DFT results

Calculations on RbC2O2 (P-1) with HSE12 yield a theoretical widest band gap in the vicinity of the Fermi level of 4.640 eV and a theoretical ε(lowest unoccupied) − ε(highest occupied) of 4.640 eV.
Calculations on Ni substituting for Fe in FeSO4F (C2/c) (1 in 4) with DD-RSH-CAM (remark: not the ground state) yield a theoretical widest band gap in the vicinity of the Fermi level of 3.612 eV, a theoretical ε(lowest unoccupied) − ε(highest occupied) of 2.584 eV, a total magnetization of the cell of 16 Bohr magnetons and a largest atomic spin magnetic moment of 4.451 Bohr magnetons.
Calculations on a substitutional Pd impurity at the Si site (PdSi) (site 2 of 3) in breyite (CaSiO3) (1-in-6 replacement) with M05-2X yield a theoretical widest band gap in the vicinity of the Fermi level of 6.111 eV and a theoretical ε(lowest unoccupied) − ε(highest occupied) of 6.111 eV.
Calculations on S substituting for P (site 5 of 5) in Ba2P7I (P21/m) (1 in 28) with AM05 (remark: doubtful) yield a theoretical widest band gap in the vicinity of the Fermi level of 0.878 eV.
Calculations on a substitutional In impurity at the Ga site (InGa) in Ga2SiS (I-42d) (1-in-20 replacement) with vdW-DF2 yield a theoretical widest band gap in the vicinity of the Fermi level of 1.114 eV and a theoretical ε(lowest unoccupied) − ε(highest occupied) of 1.114 eV.
With evGW0@r²SCAN, we obtain for a substitutional Re impurity at the Ge site (ReGe) in lithium niobate-type ZnGeO3 (1-in-8 replacement) (remark: doubtful) a theoretical widest band gap in the vicinity of the Fermi level of 2.074 eV.
With DSH, we obtain for a neutral La self-interstitial (La_{i}) in CsLaPbF6 (P3) (27-atom simulation cell) a theoretical widest band gap in the vicinity of the Fermi level of 3.668 eV.
With Hartree-Fock, we obtain for SnPt3Se8 (P2/m) a theoretical widest band gap in the vicinity of the Fermi level of 5.305 eV and a theoretical ε(lowest unoccupied) − ε(highest occupied) of 5.305 eV.
Calculations on a substitutional Mn impurity at the In site (MnIn) in InN (1-in-18 replacement) with TPSSh (remark: doubtful: the moment doesn't fit the electron count, so bands are partly filled on this k-mesh) yield a theoretical widest band gap in the vicinity of the Fermi level of 0.339 eV, a theoretical ε(lowest unoccupied) − ε(highest occupied) of 0.000 eV, a total magnetization of the cell of 3.75 Bohr magnetons and a largest atomic spin magnetic moment of 3.621 Bohr magnetons. Experiment gives undoped InN (P63mc) a band gap of 0.7 eV (approximate).
With DFT-HSE06, we obtain for a neutral O vacancy defect (Va_{O}) (next to 1 Ta) in Ta2VO6 (C2/m) (36-atom simulation cell) a theoretical widest band gap in the vicinity of the Fermi level of 1.805 eV, a theoretical ε(lowest unoccupied) − ε(highest occupied) of 1.805 eV, a total magnetization of the cell of 12 Bohr magnetons and a largest atomic spin magnetic moment of 2.444 Bohr magnetons.
With GW (G₀W₀@r²SCAN), we obtain for a neutral Y vacancy (site 2 of 3) in Y6RuI10 (P-1) (34-atom cell) (remark: doubtful) a theoretical widest band gap in the vicinity of the Fermi level of 0.879 eV.
Calculations on a neutral S self-interstitial (S_{i}) in MgHgS2 (R-3m) (28-atom simulation cell) with DFT (LDA) yield a theoretical widest band gap in the vicinity of the Fermi level of 0.944 eV and a theoretical ε(lowest unoccupied) − ε(highest occupied) of 0.944 eV.
With DFT-HSE06, we obtain for Ga substituting for Cd (site 1 of 2) in Mg2Cd2ZnS5 (Cm) (16.7% Ga) a theoretical widest band gap in the vicinity of the Fermi level of 2.761 eV and a theoretical ε(lowest unoccupied) − ε(highest occupied) of 0.000 eV.
With DFT-HSE06, we obtain for CuGaSnSe4 (I-4) a theoretical widest band gap in the vicinity of the Fermi level of 1.558 eV and a theoretical ε(lowest unoccupied) − ε(highest occupied) of 1.558 eV. In experiments on CuGaSnSe4 (tetragonal), the band gap is 1.42 eV.
Calculations on a substitutional Rb impurity at the Ba site (RbBa) (11-fold site) in Ba2SiSe4 (P21/m) (x_Rb = 12.5%) with DFT-HSE06 yield a theoretical widest band gap in the vicinity of the Fermi level of 2.816 eV and a theoretical ε(lowest unoccupied) − ε(highest occupied) of 0.000 eV.
Calculations on GaAlSb2 (Pmm2) with DFT-r2SCAN yield a theoretical widest band gap in the vicinity of the Fermi level of 0.943 eV and a theoretical ε(lowest unoccupied) − ε(highest occupied) of 0.943 eV.